AlF3/α-AlF3(01-12) with one AlF3 unit added, reaction Al* + DME(g) → Al(DME)* (DME = 1,2-dimethoxyethane) at the added Al atom (originally bonded to 5 F), A = 1.92 nm² per surface cell / r2SCAN+rVV10 (remark: not checked against measurements; a state may be metastable) / reaction energy of ligand uptake: -2.09 eV
gas-phase dissociative ionization e⁻ + CoEt(CO)4 → Co(CO)4⁺ + C2H5 + 2 e⁻ / PBE0-D3(BJ)//ωB97X-D3(BJ) (remark: not checked against measurements; the double hybrid and the other functionals disagree; a ground state's spin is unsure) / Eth (thermochemical, 0 K): 8.82 eV
AlCl3 adsorbed on (111)-oriented, Al/Sc-terminated Al3Sc after prior adsorption of 7.7 Br atoms per nm², lateral cell area: 1.16 nm² / optB88-vdW//rev-vdW-DF2 (remark: the same calculation in rev-vdW-DF2 missed its lab check on clean surfaces; it binds differently on the clean surface) / ΔΔE_ads vs. clean surface (positive = weaker binding): 1.09 eV
HfZrO4 (Pc), Sc on Hf's site next to a vacancy of O, polar orthorhombic phase, Hf and Zr in alternate (001) planes, charge 0, spin 1/2, on the O site with 2 Hf and 1 Zr at a mean 2.11 Å, about C1 symmetry, nucleus: O with 1 Hf at 2.03 Å, 1 Zr at 2.13 Å and 1 Sc at 2.14 Å, 3.15 Å from the atom with the most spin / r2SCAN on HSE06 geometries (remark: in a test radical the isotropic part was over 25% off the all-electron value) / ¹⁷O Fermi contact term: -13.2 MHz / axial component of the ¹⁷O hyperfine tensor, (A∥ − A_iso)/2: -3.14 MHz
reaction TiCp2* → Ti(Cp)* + (Cp)* on Si/Ti-terminated C54-TiSi2(131) (axes a < b < c) / RPBE//rev-vdW-DF2 (remark: an adsorbate's ring lies on the surface, and has nearly left its metal) / activation barrier relative to the adsorbed reactant: 0.60 eV
a-InGaZnO4 (6.9 OH/nm²), band of the bend of OH bonded to Ga (mixed with the bend of OH bonded to two Zn; one mode per cell) at the reacting site before the step O-AlCl2* + H2O → O-AlCl(OH)* + HCl (earlier: AlCl3 monomer binds at O-H and loses Cl as HCl), A_cell = 1.2 nm² / GGA-PBEsol (remark: such values missed their lab check in r2SCAN+rVV10; one small patch, and a learned potential made the glass) / harmonic frequency: 813 1/cm
pristine InAs (110) facet, C atom (in C2H5Zn; bonded to 3 H and C) of the adsorbed product of the step ZnEt2 → ZnEt* + Et*, coverage = 0.64/nm2 / r2SCAN ΔSCF on r2SCAN+rVV10 geometries (remark: its lab check passed, but had no case like this; the product may have lower forms) / C 1s core-level binding energy (CLBE, from the surface's pre-adsorption vacuum level, aligned to one measured peak): 289.59 eV
wurtzite Al0.75Sc0.25N doped with Hf (6.25% of cation sites), charge-compensated by cation vacancies (2.08% of cation sites), (0001) film, 0% biaxial strain, Al32Sc12Hf3N48 SQS cell, homogeneous polarization switching via the h-BN-like structure / GGA-PBEsol (remark: the same calculation in r2SCAN+rVV10 missed its lab check; real films switch at far lower fields) / intrinsic switching field from the maximum slope of the energy path, forward: 16.7 MV/cm / backward intrinsic coercive field (maximum-slope estimate from the switching path): 16.2 MV/cm
oxidation of the Ge–Ge bond in the germanium cluster model Ge(GeH3)3–GeH3 by ClO⁻ in aqueous solution, one-step oxidation pathway at c_etchant = 1 M, model with 3 additional explicit H₂O / LC-ωPBE-D3(BJ)/SMD//B3LYP-D4 (remark: this method missed its lab check) / G_rel of the reactant complex (RC) at 25 °C, with the infinitely separated reactants set to zero: 26.5 kJ mol⁻¹ / Gibbs energy of the transition state relative to the separated reactants (2 Ge-O bonds form, Ge-Ge breaks and O-Cl breaks, 25 °C): 139.8 kJ/mol / ΔG of the product complex vs. separated reactants (25 °C): -283.9 kJ mol⁻¹
aqueous cleavage of the Si-O bond of Si(OH)2-O in the ring Si(OH)2O(SiH2O) (a cluster model of strained SiO2) by F⁻ with NH4⁺, associative reaction path, 1 M etchant as a preformed complex, 3 added explicit waters / ωB97M-V/SMD//B3LYP-D4 (remark: this method missed its lab check; the change with temperature is unreliable) / overall free-energy barrier ΔG‡ (80 °C, largest climb from the reactants or any earlier minimum): 29.9 kJ mol⁻¹ / log10 of the Eyring rate constant per bond (s⁻¹) at 80 °C and 1 M preassociated etchant: 8.4
complex of one oxygen vacancy and 2 hydrogen atoms near the a-HfO2/a-SiO2 interface, distance from interface 1 into the amorphous SiO2: 0.8 Å / HSE06 hybrid DFT (remark: one site in one model) / M_tot (spin) for charge state +1: 1 Bohr magnetons / maximum on-site spin moment from Hirshfeld partitioning, on Hf, charge state +1: 0.35 Bohr magnetons
amorphous InGaZnO_x (In/Ga/Zn molar ratio 1/4/1), O atom (of those within 4 Å) whose 1s level changes most at an O vacancy (charge 0) / LAK with a full core hole on r2SCAN geometries (remark: such values missed their lab check; a learned potential made the glass; some sites may ionize in a larger cell; some sites include a lasting rearrangement of the glass) / onset energy E_onset of the O K absorption edge at 0.25 Mb (average of 32 site values, 1 eV broadening, calibrated against the measured ZnO peak): 532.07 eV / O K-edge XANES onset energy (minimum across 32 sites, 0.25 Mb cross-section criterion, 1 eV broadening, energy scale aligned with the measured ZnO peak): 531.30 eV / O K-edge XANES onset energy (maximum across 32 sites, 0.25 Mb cross-section criterion, 1 eV broadening, energy scale aligned with the measured ZnO peak): 533.19 eV / O K-edge onset std. dev. (1σ, 32 sites): 0.48 eV / photon energy at which the O K-edge absorption cross-section rises to 0.25 Mb (mean of the 8 sites where the absorber is bonded to 3 Ga, 1 eV broadening, calibrated on the experimental ZnO peak): 532.53 eV / onset energy of oxygen K-shell absorption (0.25 Mb crossing, 1 eV spectral broadening, calibrated with the measured ZnO peak, average of the 8 atoms with bonds to 1 In and 2 Ga): 532.04 eV
oxidative attack of aqueous H2O2, together with HCl, on the Si–Ge bond of the SiGe model cluster Si(GeH3)3-GeH3, 3 extra explicit H2O, preassociated etchant at 1 mol/L, concerted oxidation / LC-ωPBE-D3(BJ)/SMD//B3LYP-D4 (remark: this method missed its lab check) / G_rel of the reactant complex (RC) at 25 °C, with the infinitely separated reactants set to zero: 26.7 kJ mol⁻¹ / ΔGTS relative to separated reactants, Si-O formation, Ge-O formation, Si-Ge scission, O-O scission and transfer of 2 H, 25 °C: 178.8 kJ mol⁻¹ / ΔG of the product complex vs. separated reactants (25 °C): -384.5 kJ mol⁻¹
amorphous InGaZnO_x (In/Ga/Zn molar ratio 3/1/1), O atom (bonded to 3 In and 1 Ga at 1.91 to 2.38 Å), defect-free quenched configuration #8 / LAK on r2SCAN geometries (remark: such values missed their lab check; a learned potential made the glass) / nuclear quadrupole coupling constant C_Q of ¹⁷O: 2.89 MHz
zinc-blende gallium antimonide, complex formed by a Te-on-Sb substitution and a Be-on-Ga substitution, charge 0, C3v symmetry, local vibrational mode: the 2nd highest of 2 / r2SCAN meta-GGA / mode kinetic energy fraction on the defect Be: 0.95 / vibration angle of the defect's Be atom from a ⟨111⟩ direction: 0 °
gas-phase dissociative ionization e⁻ + AsMe2(NEt2) → AsMe2 + NEt2⁺ (rearranged) + 2 e⁻ / CCSD(T)//ωB97X-D3(BJ) (remark: not checked against measurements) / Eth (thermochemical, 0 K): 7.57 eV
diamond-cubic germanium, Pt interstitial defect, neutral charge state, defect density 1×10²⁰ cm⁻³ / r2SCAN + T-matrix and Boltzmann transport (remark: this method missed its lab check) / κL (300 K, massless defect, IFC perturbation only): 35.7 W m-1 K-1
amorphous Ga2O3, Ga atom (bonded to 5 O; 3.82 Å from the defect) at interstitial H (charge -1; as a hydroxyl; nearest metals Ga at 2.4 Å, Ga at 2.4 Å, Ga at 2.9 Å, Ga at 3.3 Å and Ga at 3.4 Å) / LAK on r2SCAN geometries (remark: such values missed their lab check; a learned potential made the glass; metals trap two of the electrons; includes a lasting rearrangement of the glass) / ⁷¹Ga QCC (C_Q): -24.7 MHz
atomic N adsorbed on bare α-Al2O3(1-102), adsorbate loading of 0.82 per nm² / RPBE-D3//r2SCAN+rVV10 (remark: not checked against measurements) / binding energy to the surface (negative if bound): -1.02 eV / adsorption energy relative to ½ N2: 4.04 eV
monoclinic hafnium oxide, complex formed by a Ti-on-Hf substitution and a Si-on-Hf substitution, charge -1, spin 1/2, about C1 symmetry, nucleus: O with 1 Si at 1.65 Å, 1 Ti at 2.02 Å and 1 Hf at 2.08 Å, 2.02 Å from the atom with the most spin / HSE06 hybrid DFT / oxygen-17 hyperfine interaction tensor eigenvalue closest to zero: 0.36 MHz / ¹⁷O principal hyperfine coupling constant (middle by magnitude): 3.68 MHz / ¹⁷O A-tensor eigenvalue of largest magnitude: 4.08 MHz / core-polarisation term of the isotropic ¹⁷O HFCC: -0.34 MHz
amorphous InGaZnO_x (In/Ga/Zn molar ratio 1/2/1), Ga atom (with a share of the trapped electrons; neighbours O at 1.88, 1.90 and 1.93 Å; nearest metal In at 2.70 Å; 1.42 Å from the defect) at an O vacancy (charge 0; the missing O was bonded to 1 In and 3 Ga; nearest metals Ga at 1.4 Å, In at 2.0 Å, Ga at 2.3 Å, Ga at 2.6 Å and Ga at 3.5 Å) / r2SCAN meta-GGA (remark: not checked against measurements; a learned potential made the glass; with the core hole its sign may differ) / initial-state Ga 1s core-level shift (CLS) from the mean Ga binding energy in the defect-free film: 0.21 eV / initial-state ΔBE(Ga 1s) vs. the same atom without the defect: 0.00 eV
aqueous conversion of [Zr(C2H3O3)(OH)(H2O)5]²⁺ (dodecahedral, singlet, ligand bound by 1 alcohol OH and 1 carboxyl O, protonated at coordinated alcohol O) to [Zr(C2H2O3)(H2O)6]²⁺ (square antiprismatic, singlet, ligand bound by 1 alcohol O and 1 carboxyl O), balanced by liquid water; ligand, in any protonation state: glycolate / ωB97M-V/SMD//B3LYP-D4 with 12 explicit outer waters and a learned potential's vibrations (remark: not checked against measurements; unsure by about 10 kJ/mol) / standard Gibbs energy change (ΔG°, 25 °C): 4.0 kJ mol⁻¹
the gas-phase ion-pair formation e⁻ + Ru(PF3)5 → Ru(PF3)4⁺ + PF3⁻ + e⁻ / r2SCAN-D4//ωB97X-D3(BJ) (remark: not checked against measurements; the double hybrid and the other functionals disagree) / Eth (thermochemical, 0 K): 9.58 eV
the reaction CHNC* → CH* + CN* on Al/Ru-terminated RuAl(110) / RPBE//rev-vdW-DF2 (remark: not checked against measurements) / energy of reaction with all species adsorbed separately: -0.78 eV
missing As atom with added O near the Al2O3-on-As-terminated-GaAs(001) interface, depth 0.7 Å in the GaAs, upper As-terminated (001) face against Al2O3, interface 1 / HSE06 hybrid DFT (remark: one site in one model; the glass itself may hold the carrier; this method missed its lab check) / energy of the +1/-1 transition level relative to the valence-band edge of GaAs: 0.56 eV
zinc-blende ZnSe (F-43m), Gd on Zn's site / r2SCAN with HSE06 band edges (remark: this method missed its lab check) / maximum stable charge state, q_max: 1 e / lowest charge state that is stable: 0.00 e
SiH3SiHSiH3 adsorbed on Si-terminated Mo3Si(110) precovered with 8.9 Si per nm², 1.35 nm² cell / rev-vdW-DF2 (remark: this method missed its lab check on clean surfaces) / formation energy ΔEf with respect to gaseous SiH4 and H2: -1.00 eV
amorphous gallium zinc oxide with an atomic Ga:Zn ratio of 5:1, O atom (bonded to 3 Ga; 3.00 Å from the defect) at interstitial H (charge -1; as a hydroxyl; nearest metals Ga at 2.5 Å, Zn at 2.6 Å, Ga at 2.7 Å, Zn at 2.8 Å and Ga at 3.0 Å) / LAK on r2SCAN geometries (remark: such values missed their lab check; a learned potential made the glass; metals trap two of the electrons) / nuclear quadrupole coupling constant C_Q of ¹⁷O: 5.03 MHz
bare (0001) β-Si3N4, surface Si atom (bonded to 3 N, and to N of the adsorbate; 0.3 Å below the adsorbate-free surface's top heavy atom) beside intact adsorbed N2H4, coverage = 0.67/nm2 / PBEsol ΔSCF on r2SCAN+rVV10 geometries (remark: its lab check passed, but had no case like this; the surface is metastable, as it has a lower form) / Si 2p3/2 core-level binding energy (CLBE, from the surface's pre-adsorption vacuum level, aligned to one measured peak): 106.74 eV / Si 2p3/2 CLS relative to the substrate component: 0.02 eV
wurtzite AlN with Ca on 16.7% of the cation sites and Si on 16.7% of the cation sites, (0001) film at +2% biaxial strain, one quasi-random Al32Ca8Si8N48 cell, lowest unconstrained path found for polarization reversal in 48 formula units / HSE06 on r2SCAN+rVV10 geometries / computed VBM–CBM gap (at the transition state): 3.66 eV
reaction Ru(PhEt)(chd)* + O* → Ru(PhEt)* + cyclo[CH(O)CH2CH2CHCHCH]* on Ru(10-11), PhEt: ethylbenzene, chd: 1,3-cyclohexadiene / r2SCAN+rVV10//rev-vdW-DF2 (remark: the same calculation in rev-vdW-DF2 missed its lab check; an adsorbed state has a lower form, perhaps behind a barrier; a lower path, on which other bonds change too, may exist; the path's real top is probably higher; only an estimate, as no saddle converged) / activation barrier with respect to the separately adsorbed reactants: 4.52 eV
tungsten disilicide (I4/mmm), carbon trapped by the silicon vacancy / r2SCAN meta-GGA (remark: not checked against measurements) / log10 of the vacancy-to-host-atom ratio at which half of the carbon is trapped at 100 °C: -40.0 / log10 of the vacancy-to-host-atom ratio at which half of the carbon is trapped at 400 °C: -22.2 / log10 of the vacancy-to-host-atom ratio at which half of the carbon is trapped at 800 °C: -14.0